Computed values

## TiSi2 [Fddd], Ga on Si's site
RPBE on r2SCAN geometries results
remark: not checked against measurements
solution energy (against bulk Ga and bulk Si): 0.52 eV

## 4H-silicon carbide [No. 186], N interstitial, 4H polytype, charge +2, spin 1/2, about Cs symmetry, nucleus: Si with 4 C at 1.84 to 1.90 Å, 2.65 Å from the atom with the most spin
DD-PBE0 on HSE06 geometries results
remark: the isotropic part lacks core polarization
isotropic ²⁹Si hyperfine coupling a: -42.0 MHz
axial ²⁹Si hyperfine coupling b (A∥ = a + 2b): -13.9 MHz

## c-silicon, Al on a lattice site next to an O interstitial, charge 0, spin 1/2, about Cs symmetry, nucleus: Si with 4 Si at 2.35 to 2.36 Å, 3.64 Å from the atom with the most spin
r2SCAN on HSE06 geometries results
remark: this charge is never the stable one; probably depends on the cell's size; sensitive to the k-mesh
net spin on the atom (in its Voronoi cell): 0.042 electrons

## *CH2C(O)CHCO → *CHC(O)CHCO + *H over Co(0001)
RPBE//rev-vdW-DF2 results
activation barrier from the adsorbed reactant: 0.96 eV

## amorphous HfO2 surface at a coverage of 6.7 OH per nm², C atom (bonded to H and 2 C) of intact adsorbed hexafluoroacetylacetone (enol), surface concentration Γ = 0.84 nm⁻²
r2SCAN ΔSCF on r2SCAN+rVV10 geometries results
remark: not checked against measurements; one small patch, and a learned potential made the glass; at best metastable, as a reacted form is lower; a bond of the surface opens
core-level C 1s binding-energy shift (relative to C bonded to H and 2 C in gaseous Hhfac): -2.33 eV
initial-state part of the C 1s shift (relative to C bonded to H and 2 C in gaseous Hhfac): -0.92 eV
final-state (screening) part of the C 1s shift (relative to C bonded to H and 2 C in gaseous Hhfac): -1.41 eV

## bare Ru(0001), tricarbonyl(trimethylenemethane)ruthenium adsorbed on a full inhibitor layer of benzenethiol (bound by PhSH → C6H5* + S* + ½ H2; 1.9 per nm²), less one molecule per cell,, 1.57 nm² cell
r2SCAN+rVV10 results
shortest distance from the molecule's C to the surface's Ru: 2.03 Å
height of the precursor's Ru above the undisturbed layer's top heavy atom: 0.0 Å
net Bader charge of the adsorbed molecule: -1.51 e

## CH3N(C)CHCHN(CH2)CH2 on Ni-terminated delta-Ni2Si(100) (axes b < a < c)
RPBE//rev-vdW-DF2 results
remark: the same calculation in rev-vdW-DF2 missed its lab check
formation energy (against CH4(g), NH3(g) and H2(g)): 10.16 eV

## Ga2O3 with an amorphous structure, O vacancy (charge +1; the missing O was bonded to 3 Ga; nearest metals Ga at 1.7 Å, Ga at 1.7 Å, Ga at 1.8 Å, Ga at 3.7 Å and Ga at 3.7 Å)
HSE06 results
remark: not checked against measurements; a learned potential made the glass
energy relative to the mean of the two neighbouring charge states (positive if this form is never stable): 0.98 eV

## α-quartz silica, Fe interstitial, lowest-energy structure taken separately for each charge
DD-r2SCAN results
remark: the supercell may bias an open shell's anisotropy; not checked against measurements
slope of the formation energy with tensile biaxial strain in the (001) plane (charge +2, Fermi level at the valence band top): -43 meV/%
slope of the formation energy with tensile strain under uniaxial stress along [100] (charge +2, Fermi level at the valence band top, minimum over orientations): -37 meV/%
slope of the formation energy with tensile strain under uniaxial stress along [100] (charge +2, Fermi level at the valence band top, maximum over orientations): 16 meV/%

## the aqueous cleavage of the Hf-O bond of Hf(OH)3-OTi(OH)3 (a cluster model of doped or mixed HfO2) by HF, 3 further explicit waters, etchant at 1 mol/L, a path on which the metal first binds the new group
ωB97M-V/SMD//B3LYP-D4 results
remark: this method missed its lab check; includes the metal's uptake of water; the metal may hold too few waters; forms with a further bridge, which can be much lower, were left out
Gibbs energy of the product complex relative to the separated reactants (25 °C): -68.6 kJ/mol

## InGaZnO4 with an amorphous structure, O atom (of a hydroxyl; neighbours Zn at 2.02 Å (which has 3 O), Zn at 2.14 Å (5 O), In at 2.37 Å (6 O); H at 0.966 Å; 0.97 Å from the defect) at interstitial H (charge -1; as a hydroxyl; nearest metals Zn at 2.5 Å, Ga at 2.7 Å, Zn at 2.7 Å, In at 2.8 Å and Zn at 2.8 Å)
r2SCAN results
remark: not checked against measurements; a learned potential made the glass; metals trap two of the electrons, and in HSE06 such forms are almost never as stable as charge +1; includes a lasting rearrangement of the glass; without the cell's charged background, about 0.2 eV higher per unit of positive charge; with the core hole its sign may differ
initial-state O 1s binding-energy shift (relative to its element's mean in the defect-free film): 0.47 eV
initial-state O 1s binding-energy shift (relative to the same atom without the defect): 0.69 eV

## N adatom on Rh(111) precovered with 13.9 F atoms per nm², surface cell area 1.01 nm²
rev-vdW-DF2 results
net Bader charge on the adsorbate: -0.52 e
work function change on adsorption: -0.14 eV
highest harmonic wavenumber of the adsorbate: 557 cm-1

## clean NiSi(010) slab (Miller indices referred to the Pnma cell with b shortest), C atom (in C3H9Si; bonded to 3 H and Si; one of 3 alike) of reacted SiMe3Cl (split into C3H9Si (on Si) and Cl (on Si)), surface concentration Γ = 0.89 nm⁻²
RPBE ΔSCF on r2SCAN+rVV10 geometries results
remark: its lab check passed, but had no case like this; the thin slab distorts; the surface is metastable, as it has a lower form; other products may be lower
core-level C 1s binding energy (from the Fermi level, calibrated to one measured line): 283.66 eV

## gaseous Mo(NtBu)2(NH2)2
PBE0-D3(BJ) results
dipole moment: 0.89 D
HOMO energy: -6.22 eV
theoretical HOMO-LUMO gap: 5.74 eV
zero-point energy: 797.5 kJ/mol
standard entropy at 298 K: 575 J/(mol K)
harmonic wavenumber of the strongest infrared band: 1275 cm-1

## bare Si0.5Ge0.5(100) slab with surface dimers buckled in a p(2 × 2) pattern, Cl atom (bonded to Si of the surface) of reacted SiMe3Cl (split into C3H9Si (on Ge) and Cl (on Si)), surface concentration Γ = 0.82 nm⁻²
PBEsol ΔSCF on r2SCAN+rVV10 geometries results
remark: not checked against measurements; one random arrangement of the alloy; other products may be lower
core-level Cl 2p3/2 binding-energy shift (relative to Cl bonded to Si in gaseous SiMe3Cl): -1.48 eV

## the aqueous cleavage of the Si-O bond of Si(OH)3-OSiH3 (a cluster model of SiO2) by HF, 3 further explicit waters, etchant at 1 mol/L, associative path
LC-ωPBE-D3(BJ)/SMD//B3LYP-D4 results
remark: this method missed its lab check
Gibbs energy barrier at 25 °C (largest rise from the reactants or any minimum reached first): 59.0 kJ/mol
log10 of the Eyring rate per bond in s⁻¹ (25 °C, 1 mol/L of etchant): 2.5

## reactant complex of the gas-phase ligand exchange MoH2Cp2 + Al(CH3)3 → MoH(CH3)Cp2 + AlH(CH3)2, multiplicity: singlet
ωB97X-D3(BJ) results
Mo-H distance (bond that the reaction breaks): 1.67 Å
Mo-H Mayer bond order (bond that the reaction breaks): 0.68
Al-C distance (bond that the reaction breaks): 1.98 Å
Al-C Mayer bond order (bond that the reaction breaks): 1.03
Mo-C distance (bond that the reaction forms): 4.04 Å
Mo-C Mayer bond order (bond that the reaction forms): 0.00

## Si_3≡Si• centre near the interface of SiO2 on Si0.75Ge0.25(001) strained to Si, 0.8 Å into the Si0.75Ge0.25 from interface 2, total charge 0, reaction: Si• + HF → Si-F + H
r2SCAN+rVV10 results
remark: one path at one site in one model; the released atom ends up bonded, not free; not checked against measurements
forward barrier: 1.04 eV

## F-covered Al(111) at a coverage of 3.6 F atoms/nm², starting from the clean surface, 0.83 nm² surface cell
r2SCAN+rVV10 results
remark: a rebuilt layer, which a real surface needn't reach; from a provisional projection
mean F-Al ICOHP (added F bonded to 2 Al): -4.48 eV
mean F-Al bond order ICOBI (added F bonded to 2 Al): 0.35

## the aqueous equilibrium [FeCl3(H2O)2]⁻ ⇌ [FeCl3(OH)]²⁻ + H2O + H⁺
r2SCAN-D4/SMD//B3LYP-D4 with no outer waters and a literature proton hydration energy results
remark: the same calculation in ωB97M-V/SMD missed its lab check; the method's mean absolute error on like measurements is 4.0 log units
pKa at 25 °C: 11.0

## one Cu atom on free-standing monolayer GaS with one S vacancy in the upper face
HSE06+rVV10 on r2SCAN+rVV10 geometries results
remark: not checked against measurements; leaving the opening costs more
barrier to pass through the sheet from its deepest site: 1.74 eV

## formation of WO(SiH2Cl)Cl3 from WOCl4 and SiH2 via gas-phase insertion
CCSD(T)//ωB97X-D3(BJ) results
remark: the same calculation in ωB97M-V missed its lab check on transition metals' reaction enthalpies
reaction enthalpy at 298 K: -247.2 kJ/mol

## lanthanum nickel carbide [No. 38], crystal structure from r²SCAN, cell edges a, b, c in order of increasing length
PBEsol + Boltzmann transport with a constant relaxation time results
remark: the same calculation in r2SCAN missed its lab check on Hall coefficients for a constant mean free path; a component's sign depends on the scattering that is assumed; so anisotropic that a polycrystal's value can lie far from the mean
ordinary weak-field Hall coefficient at 295 K (negative if electron-like) (field along a): 4.85 ×10⁻¹⁰ m³/C
ordinary weak-field Hall coefficient at 295 K (negative if electron-like) (field along b): 0.193 ×10⁻¹⁰ m³/C
ordinary weak-field Hall coefficient at 295 K (negative if electron-like) (field along c): -0.665 ×10⁻¹⁰ m³/C
ordinary weak-field Hall coefficient at 295 K (negative if electron-like) (averaged over directions): 1.46 ×10⁻¹⁰ m³/C

## gaseous GeCl3(NC4H8), name: trichloro(pyrrolidino)germane
ωB97M-V without VV10//ωB97X-D3(BJ) results
dipole moment: 2.95 D

## Cl_i defect in amorphous In-Ga-Zn oxide, cation ratio In:Ga:Zn = 3:2:1, for EF at the CB minimum and ½Cl2 as the reservoir, at the position where Cl settles at charge -1 as chloride, with bond distances of 2.44 Å to Ga and of 2.55 and 2.69 Å to In
HSE06 results
remark: a learned potential made the glass; not checked against measurements; one site in one model
formation energy (charge -1): -0.19 eV

## β1-AlCu3 [No. 225], r²SCAN geometry
r2SCAN + Boltzmann transport with a constant relaxation time results
remark: this method missed its lab check on Hall coefficients for a constant mean free path; the lattice has imaginary phonons at 295 K in one or more functionals
ordinary weak-field Hall coefficient at 295 K (negative if electron-like): 0.250 ×10⁻¹⁰ m³/C

## unsupported (100) nanosheet of 3 cation layers taken from the θ polymorph of Al2O3 (C2/m), indexed with a = 11.8 Å, b = 2.9 Å, c = 5.6 Å, no adsorbates
HSE06 on r2SCAN+rVV10 geometries results
remark: not checked against measurements
surface energy (mean of both faces): 1.00 J/m²
energy relative to the bulk α (corundum, R-3c) phase: 383.7 meV per cation
energy of the crystal that it was cut from relative to the bulk α (corundum, R-3c) phase: 44.9 meV per cation
magnitude of the difference between its faces' vacuum levels: 2.69 eV

## (0001) surface of β-Si3N4 bearing 6.0 NH2 and 6.0 NH per square nanometer, band of the rock of CH3 bonded to N (the 3rd highest in wavenumber of 4 such; one mode per cell) at the reacting site after the step N-H* + SiMe2(NMe2)2 → N-SiMe2(NMe2)* + HNMe2, cell area 1.5 nm²
rev-vdW-DF2 results
remark: such values missed their lab check in r2SCAN+rVV10; the product may have lower forms
harmonic wavenumber: 1087 cm-1

## isolated neutral Al–Fe diatomic system, lowest state found, referenced to the free atoms
scalar-relativistic LDA results
remark: not checked against measurements
interaction energy (0.15 Å apart): 11413.0 eV
interaction energy (0.2 Å apart): 6516.2 eV
interaction energy (0.25 Å apart): 4145.4 eV
interaction energy (0.3 Å apart): 2752.1 eV
interaction energy (0.35 Å apart): 1851.5 eV
interaction energy (0.4 Å apart): 1284.9 eV

## SiGe:Al (F-43m, N_Al = 7.3×10²⁰ cm⁻³, 3.12% of Si sites), neutral dopants arranged periodically in an ordered alloy, fixed undoped r2SCAN cell, without spin-orbit interaction
r2SCAN results
remark: not checked against measurements
Fermi level below the valence band edge (undoped host with as many holes in jellium): 0.295 eV

## gas-phase reaction MoOF4 + SiF(OH)(OSiH3)2 → Mo(OSiF(OSiH3)2)(OH)F4, second reactant: a molecular model of a silanol beside a fluoride; surface modeled: silica
ωB97M-V//ωB97X-D3(BJ) results
Eckart tunneling factor at the highest transition state (100 °C): 4.2
Eckart tunneling factor at the highest transition state (200 °C): 2.3
Eckart tunneling factor at the highest transition state (300 °C): 1.7
Eckart tunneling factor at the highest transition state (400 °C): 1.5

## hydroxylated anatase TiO2(001), with 4.7 terminal OH per nm², after replacing 0.8 OH per nm² by Cl, reaction OH(surface) + HCl(g) → Cl(surface) + H2O(g), 1.28 nm² surface cell
HSE06//r2SCAN+rVV10 results
remark: not checked against measurements; a rebuilt layer, which a real surface needn't reach
mean reaction energy (from zero up to this coverage): -0.08 eV